TaW3Cu2 [Cmmm] by r2SCAN meta-GGA → density of states within about 0.2 eV of the Fermi energy 0.658 states/eV per atom, shear modulus (VRH average) 81.05 GPa, VRH Young's modulus 217.9 GPa, Poisson's ratio (Hill) 0.344, longitudinal acoustic velocity (polycrystalline average) 4.628 km/s, speed of sound (shear waves, polycrystal) 2.255 km/s
Hf2TiSe3Te3 [P3m1] by rev-vdW-DF2 → density of states within about 0.2 eV of the Fermi energy 0.306 states/eV per atom
Co2AlSi2 [P-3m1], [1-100]–[11-20] shear strain: +1.12% by r2SCAN meta-GGA → density of states within about 0.2 eV of the Fermi energy 0.284 states/eV per atom, ΔE vs. the undeformed cell 0.582 meV atom⁻¹, shear component of the stress tensor 1.386 GPa
SnMo2S3Se3 [P3m1] by DFT-LDA → density of states within about 0.2 eV of the Fermi energy 0.163 states/eV per atom
Co4Ru5 [I4/mmm] by vdW-DF-cx → density of states within about 0.2 eV of the Fermi energy 1.236 states/eV per atom
RhNi6Cu [P4/mmm] by r2SCAN meta-GGA → density of states within about 0.2 eV of the Fermi energy 0.892 states/eV per atom, spin polarization around the Fermi energy -64.35 %, largest single-site spin moment (m_max) 0.902 μ_B
monoclinic tantalum ditelluride [C2/m], at 6 GPa by r2SCAN+D3(BJ) → density of states within about 0.2 eV of the Fermi energy 0.327 states/eV per atom
Ca3ScPt4 [P4/mmm] by r2SCAN meta-GGA (remark: doubtful) → density of states within about 0.2 eV of the Fermi energy 0.425 states/eV per atom
Ca2Ag [P-62m] by BLYP (remark: doubtful) → density of states within about 0.2 eV of the Fermi energy 0.776 states/eV per atom
InYAl [P-62m], on the lattice of InYZn by r2SCAN+rVV10 → density of states within about 0.2 eV of the Fermi energy 0.539 states/eV per atom
Fe3CoPdMn [P3m1], at 10 GPa by r2SCAN meta-GGA → density of states within about 0.2 eV of the Fermi energy 0.572 states/eV per atom, spin polarization around the Fermi energy -59.41 %, largest single-site spin moment (m_max) 3.542 μ_B
Sc8Si [I4/mmm] by mBEEF → density of states within about 0.2 eV of the Fermi energy 1.630 states/eV per atom
Ir4B [R-3m], on the lattice of Pt4B by DFT-LDA → density of states within about 0.2 eV of the Fermi energy 1.018 states/eV per atom
NbAlF3 [Pm-3m], keeping the NbInF3 lattice by r2SCAN-L → density of states within about 0.2 eV of the Fermi energy 1.420 states/eV per atom
Sc3CoGa3Ge2 [P-62m], ε_[1-100] = +1.5%, uniaxial by r2SCAN+rVV10 → density of states within about 0.2 eV of the Fermi energy 0.288 states/eV per atom, ΔE vs. the undeformed cell 1.877 meV atom⁻¹, uniaxial stress σ (positive in tension) 2.394 GPa
TiGe [Cmmm], on the lattice of TiSi by SCAN+rVV10 → density of states within about 0.2 eV of the Fermi energy 0.477 states/eV per atom
PtRhNiAl3 [P4mm], ε_[110] = +1.2%, uniaxial by DFT-LDA → density of states within about 0.2 eV of the Fermi energy 0.404 states/eV per atom
MoCu3Al6 [P3m1] by mBEEF → density of states within about 0.2 eV of the Fermi energy 0.344 states/eV per atom
TiGa2 [Cmmm], +1.2% uniaxial strain along [010] by r2SCAN-L → density of states within about 0.2 eV of the Fermi energy 0.422 states/eV per atom
MnNi5Cu2 [I4/mmm], at 4 GPa by r2SCAN meta-GGA → density of states within about 0.2 eV of the Fermi energy 0.532 states/eV per atom, spin polarization around the Fermi energy -47.13 %, largest single-site spin moment (m_max) 3.482 μ_B
Sc4ZnCuGa2 [P4/mmm] by r2SCAN meta-GGA → density of states within about 0.2 eV of the Fermi energy 0.662 states/eV per atom
TiSn [I4/mmm] by vdW-DF-cx → density of states within about 0.2 eV of the Fermi energy 0.976 states/eV per atom, average electron speed at the Fermi level 3.170 10⁵ m/s
InAlPSb [Pmmm] by DFT (PBEsol) → density of states within about 0.2 eV of the Fermi energy 0.500 states/eV per atom
MnCo2Ni [P4/mmm] by DFT (PBEsol) → density of states within about 0.2 eV of the Fermi energy 1.462 states/eV per atom, average electron speed at the Fermi level 2.279 10⁵ m/s, spin polarization around the Fermi energy 41.43 %, shear modulus (VRH average) 136.2 GPa, VRH Young's modulus 343.9 GPa, elastic stiffness coefficient c11 368.2 GPa
tetragonal dichromium boride, at 3 GPa by r2SCAN meta-GGA → density of states within about 0.2 eV of the Fermi energy 0.739 states/eV per atom
TaTcIrAl [P42/mmc] by DFT (PBEsol) → density of states within about 0.2 eV of the Fermi energy 0.139 states/eV per atom
Pt3Ir2Co5 [P3m1], +2.25% isotropic strain within the (0001) plane by TM → density of states within about 0.2 eV of the Fermi energy 1.171 states/eV per atom, spin polarization around the Fermi energy -22.65 %, largest single-site spin moment (m_max) 1.940 μ_B
Dy2RePt3Si4 [P-4m2] by PBEsol+SOC → density of states within about 0.2 eV of the Fermi energy 1.665 states/eV per atom, largest single-site spin moment (m_max) 4.549 μ_B, maximum absolute local orbital moment 2.764 μ_B
MgSc2Ir [P4/mmm], -0.5% isotropic strain within the (110) plane by MS2 → density of states within about 0.2 eV of the Fermi energy 0.571 states/eV per atom, average electron speed at the Fermi level 4.070 10⁵ m/s
Ni3Sn4 [C2/m], -1.2% uniaxial strain along [100] by DFT-LDA (remark: doubtful: the average over energy may be far from the value at the Fermi level itself, and can even change the other way) → density of states within about 0.2 eV of the Fermi energy 0.418 states/eV per atom
TaSi3CGe3 [P3m1] by r2SCAN meta-GGA → density of states within about 0.2 eV of the Fermi energy 0.264 states/eV per atom
Mg3TaAu4 [P4/mmm], on the lattice of Mg3HfAu4 by HSE06 hybrid DFT → density of states within about 0.2 eV of the Fermi energy 0.387 states/eV per atom, shear modulus (VRH average) 34.19 GPa, VRH Young's modulus 90.47 GPa, elastic stiffness coefficient c11 100.3 GPa, elastic stiffness coefficient c12 76.51 GPa, elastic stiffness coefficient c13 74.51 GPa